First-principles data

We ran HISS on a substitutional nitrogen impurity (N_O) in an amorphous oxide of Ga and Zn in the atomic ratio 1:2 (on O site, pre-defect bond distances to Ga/Zn/Zn = 1.82/1.92/1.99 Å, EC − EF = 0, w.r.t. ½N2 and ½O2) (remark: a learned potential made the glass; not checked against measurements, and a related check on crystals missed; a single hole may be bound too weakly; one site in one model) and found that its charged-state formation energy (q = 0) is 4.55 eV.
When Ru(PF3)4 adsorbate on Ru/Si-terminated RuSi(110) in the CsCl structure is calculated with optB88-vdW//rev-vdW-DF2 (remark: the same calculation in rev-vdW-DF2 missed its lab check), the formation energy referenced to solid Ru and gas-phase HF, PH3 and H2 is -9.55 eV.
When Rh(cod)Cp adsorbed on Rh(111) precovered with 7.6 O per nm² (1.57 nm² cell, cod: 1,5-cyclooctadiene) is calculated with RPBE//rev-vdW-DF2 (remark: the same calculation in rev-vdW-DF2 missed its lab check on clean surfaces; the search may have missed a lower arrangement of the layer), the formation energy (against Rh(cod)Cp(g)) is 0.25 eV and the change in adsorption energy relative to the clean surface (positive = weaker binding) is 0.07 eV.
When CHC on Ru(0001) with 5.9 preadsorbed I atoms per nm² (slab cell with a surface area of 1.02 nm²) is calculated with r2SCAN+rVV10//rev-vdW-DF2 (remark: the same calculation in rev-vdW-DF2 missed its lab check on clean surfaces), the ΔE_form (ref. CH4(g) and H2(g)) is 3.27 eV and the change in adsorption energy relative to the clean surface (positive = weaker binding) is 1.28 eV.
When CH3CNCH3 on the Al/Rh-terminated (110) surface of RhAl is calculated with r2SCAN+rVV10//rev-vdW-DF2 (remark: the same calculation in rev-vdW-DF2 missed its lab check), the formation energy referenced to gas-phase CH4, NH3 and H2 is 2.60 eV.
When c-C(CH2CH3)(O)CHCHCHCH/Co(0001) is calculated with optB88-vdW//rev-vdW-DF2 (remark: the same calculation in rev-vdW-DF2 missed its lab check), the formation energy referenced to gas-phase CH4, H2O and H2 is 6.05 eV.
When interstitial F in a non-crystalline In-Ga-Zn mixed oxide (In:Ga:Zn = 3:1:1 by moles of metal) (site occupied as fluoride at defect charge -1, In cations 2.23, 2.35 and 2.53 Å from F, electron chemical potential at the CBM, ½F2 reference state) is calculated with DD-PBE0 (remark: a learned potential made the glass; not checked against measurements; one site in one model), the charged-state formation energy (q = -1) is -3.33 eV.
When the neutral V_Nb defect in NbN (niobium(III) nitride) (space group P-6m2) is calculated with r2SCAN meta-GGA (remark: not checked against measurements), the formation energy relative to bulk Nb is 3.69 eV.
We ran HISS on interstitial F in amorphous InGaZnO4 (at a site where it rests at charge -1 as a fluoride ion, with F bonded to Ga at 1.99 Å, Zn at 2.32 Å, Fermi level at the conduction band minimum, against ½F2) (remark: a learned potential made the glass; not checked against measurements; one site in one model) and found that its charged-state formation energy (q = -1) is -3.76 eV.
When interstitial O in a non-crystalline In-Ga-Zn mixed oxide (In:Ga:Zn = 1:3:2 by moles of metal) (site of a peroxide dumbbell at defect charge 0, one O lying 1.89 Å from Ga and 2.13 Å from In, its partner 1.93 Å from Ga and 2.55 Å from In, Fermi level at EC, half of one O2 molecule as reference) is calculated with HSE06 hybrid DFT (remark: a learned potential made the glass; not checked against measurements, and a related check on crystals missed; a single hole may be bound too weakly; one site in one model), the charged-state formation energy (q = -1) is 0.40 eV.
We ran rev-vdW-DF2 on Ni(PF3)3 adsorbate on NiSi2(111), Si-terminated (remark: this method missed its lab check) and found that its formation energy referenced to solid Ni and gas-phase HF, PH3 and H2 is -6.42 eV.
We ran HISS on nitrogen incorporated in place of oxygen in an amorphous oxide of In, Ga and Zn in the atomic ratio 5:1:6 (oxygen position formerly bound to four zinc atoms at 1.91, 1.93, 1.94 and 1.98 Å, Fermi level at the bottom of the conduction band, relative to half a molecule each of N2 and O2) (remark: a learned potential made the glass; not checked against measurements, and a related check on crystals missed; a single hole may be bound too weakly; one site in one model) and found that its charged-state formation energy (q = 0) is 5.24 eV.
We ran optB88-vdW//rev-vdW-DF2 on SiH2 on the Ni/Si-terminated (111) surface of NiSi (remark: the same calculation in rev-vdW-DF2 missed its lab check) and found that its ΔE_form (ref. SiH4(g) and H2(g)) is -0.67 eV.
We ran RPBE//rev-vdW-DF2 on TiH(NH)F on the N/Ti-terminated (100) surface of TiN (remark: the same calculation in rev-vdW-DF2 missed its lab check) and found that its formation energy referenced to solid Ti and gas-phase HF, NH3 and H2 is -2.26 eV.
We ran r2SCAN meta-GGA on N on O's site in amorphous In-Zn oxide (In:Zn = 5:1) (at an O site originally bonded to In at 2.04 Å, In at 2.07 Å, In at 2.11 Å, Fermi level at the conduction band minimum, against ½N2 and ½O2) (remark: a learned potential made the glass; not checked against measurements, and a related check on crystals missed; a single hole may be bound too weakly; one site in one model) and found that its charged-state formation energy (q = 0) is 4.67 eV.
When a substitutional nitrogen impurity (N_O) in an amorphous oxide of In and Zn in the atomic ratio 2:1 (relative to half a molecule each of N2 and O2, electron chemical potential at the CBM, O site originally bonded to In at 2.09, 2.09 and 2.12 Å) is calculated with HISS (remark: a learned potential made the glass; not checked against measurements, and a related check on crystals missed; a single hole may be bound too weakly; one site in one model), the charged-state formation energy (q = 0) is 4.59 eV.
We ran optB88-vdW//rev-vdW-DF2 on Cu(CH3C(O)CHC(CH2)O)(acac) adsorbed on Al-terminated θ-CuAl2(001) (acac: acetylacetonate) (remark: the same calculation in rev-vdW-DF2 missed its lab check; the surface itself rearranges; a bond is so stretched that an adsorbate may be little more than its pieces) and found that its formation energy referenced to solid Cu and gas-phase CH4, H2O and H2 is 6.05 eV.
When a C2 surface species on tetragonal MoSi2(110) with Mo and Si in the outermost layer is calculated with r2SCAN+rVV10//rev-vdW-DF2 (remark: the same calculation in rev-vdW-DF2 missed its lab check), the ΔE_form (ref. CH4(g) and H2(g)) is 3.39 eV.
When Ir(EtCp) adsorbed on Al/Ir-terminated IrAl(110) is calculated with rev-vdW-DF2 (remark: this method missed its lab check), the energy of formation from Ir(s), CH4(g) and H2(g) is 6.31 eV.
When hydrogen adatom on NH-precovered iridium (111) (5.8 × 10¹⁴ NH per cm²) (slab cell with a surface area of 1.03 nm²) is calculated with r2SCAN+rVV10//rev-vdW-DF2 (remark: the same calculation in rev-vdW-DF2 missed its lab check on clean surfaces), the ΔEf (vs. H2(g)) is -0.63 eV and the change in adsorption energy relative to the clean surface (positive = weaker binding) is -0.01 eV.
We ran HSE06 (relaxed in HSE06) on an interstitial N2 molecule in amorphous In-Ga-Zn oxide (In:Ga:Zn = 3:2:1) (at a site beside a void where it rests at charge 0 as an N2 molecule, with N bonded to no metal, and N bonded to In at 2.63 Å, Fermi level at the conduction band minimum, against N2 gas) (remark: a learned potential made the glass; not checked against measurements; without dispersion; one site in one model) and found that its charged-state formation energy (q = 0) is 1.28 eV.
We ran r2SCAN+rVV10//rev-vdW-DF2 on SiClCH3* on Si-terminated IrSi(011) (setting with b < a < c) (remark: the same calculation in rev-vdW-DF2 missed its lab check; some starts fell apart, so it may be short-lived) and found that its ΔEf [CH4(g)/SiH4(g)/HCl(g)/H2(g) reference] is -2.47 eV.
When CH3N(CH3)CHC(CH2)O on Cu(111) is calculated with optB88-vdW//rev-vdW-DF2 (remark: the same calculation in rev-vdW-DF2 missed its lab check), the ΔEf [CH4(g)/H2O(g)/NH3(g)/H2(g) reference] is 5.41 eV.
We ran r2SCAN+rVV10//rev-vdW-DF2 on MoI on Mo(110) with 10.7 preadsorbed N atoms per nm² (slab cell with a surface area of 1.12 nm²) (remark: the same calculation in rev-vdW-DF2 missed its lab check on clean surfaces; the layer rearranges into a lower form than its reference) and found that its energy of formation from Mo(s), HI(g) and H2(g) is -2.34 eV.
When an O vacancy near the interface of amorphous SiO2 on amorphous InGaZnO4 (3.0 Å into the amorphous SiO2 from interface 2, at a site bonded to 2 Si, Fermi level at the VBM of amorphous InGaZnO4, against O2 molecules) is calculated with HISS (remark: one site in one model; not converged with the cell's size; not checked against measurements), the ΔHf (q = +2) is -3.44 eV.
We ran DD-PBE0 on a self-trapped hole center in the peroxide configuration (q = +2) in amorphous In-Ga-Zn oxide (1:3:6 cation ratio) (on atoms within a few Å of an O site at the top of the valence band, originally bonded to Zn at 1.95 Å, Zn at 1.96 Å, Zn at 2.04 Å, Zn at 2.06 Å, Fermi level at the conduction band minimum, against the perfect film) (remark: a learned potential made the glass; not checked against measurements, and a related check on crystals missed; one site in one model) and found that its charged-state formation energy (q = +2) is 5.28 eV.
When interstitial F in a non-crystalline In-Ga-Zn mixed oxide (In:Ga:Zn = 2:1:2 by moles of metal) (averaged over sites, Fermi level at EC, chemical potential from ½F2) is calculated with HSE06 hybrid DFT (remark: a learned potential made the glass; not checked against measurements), the charged-state formation energy (q = -1) is -2.87 eV.
When CH3C(CH2)N adsorbate on CoSi2(111), Si-terminated is calculated with RPBE//rev-vdW-DF2 (remark: the same calculation in rev-vdW-DF2 missed its lab check), the formation energy referenced to gas-phase CH4, NH3 and H2 is 3.43 eV.
When near-interfacial interstitial H in a stack of nitrided SiO2 on the polar faces of 4H-SiC (1.0 Å into the amorphous SiO2 from interface 2, the C face, (000-1), of 4H-SiC against nitrided SiO2, bonded to 1 O at charge +1, bonded to 1 O at charge -1, Fermi level at the VBM of 4H-SiC, against H2 molecules) is calculated with r2SCAN meta-GGA (remark: one site in one model; the H stays a proton, with its electrons on the stack's own atoms; not checked against measurements), the ΔHf (q = 0) is -0.26 eV and the ΔHf (q = -1) is 0.76 eV.
We ran HSE06 hybrid DFT on F on O's site in amorphous In-Ga oxide (In:Ga = 2:1) (at an O site originally bonded to Ga at 1.92 Å, Ga at 1.94 Å, In at 2.06 Å, Fermi level at the conduction band minimum, against ½F2 and ½O2) (remark: a learned potential made the glass; not checked against measurements; one site in one model; includes a lasting rearrangement of the glass) and found that its charged-state formation energy (q = +1) is -1.77 eV.
We ran HSE06 hybrid DFT on the N2 interstitial in amorphous In-Ga oxide with a cation ratio of In:Ga = 3:1 (adjacent to a void, where the charge 0 state is an N2 molecule with no metal bound to either N, Fermi energy at the conduction band edge, relative to gaseous N2) (remark: a learned potential made the glass; not checked against measurements; without dispersion; one site in one model) and found that its charged-state formation energy (q = 0) is 1.53 eV.
We ran optB88-vdW//rev-vdW-DF2 on CHCCHCHC adsorbed on Si-terminated C49-TiSi2(021) (axes a < c < b) (remark: the same calculation in rev-vdW-DF2 missed its lab check) and found that its ΔE_form (ref. CH4(g) and H2(g)) is 5.51 eV.